First-principles data

* Ag2Bi2O2SeS (P4mm): r2SCAN + SOC (remark: The undoped crystal's own electrons and holes change the coefficient by 10 μV/K or more up to 10¹⁸ per cm³ at 600 K and up to 10¹⁹ at 900 K, and the second set's often at heavier doping and lower temperature too. Those values, of which some even have their sign reversed, hang on the gap, and on giving electrons and holes the same relaxation time. r2SCAN usually makes a gap too narrow. HSE06 gives these bands a gap of 0.92 eV) undoped carriers of each sign (300 K) 2.8e+14 per cm³, undoped carriers of each sign (600 K) 2.2e+17 per cm³, undoped carriers of each sign (900 K) 3e+18 per cm³
* ThCr2Si2-type LaIr2Si2: DFT (r2SCAN) mean linear thermal expansion (100 K) 4.9 ppm/K, mean linear thermal expansion (200 K) 6.9 ppm/K, mean linear thermal expansion (300 K) 7.5 ppm/K, mean linear thermal expansion (400 K) 7.8 ppm/K, mean linear thermal expansion (500 K) 7.9 ppm/K, mean linear thermal expansion (700 K) 7.9 ppm/K
* triple perovskite barium nickel niobate: r2SCAN+U highest mode slope 6.2 cm-1/GPa, highest mode Gruneisen parameter 1.19, least Gruneisen parameter of modes from 50 cm-1 0.5, bulk modulus 150 GPa
* Ge3TeSe2 (P3m1): r2SCAN and r2SCAN+rVV10 static dielectric constant 76.5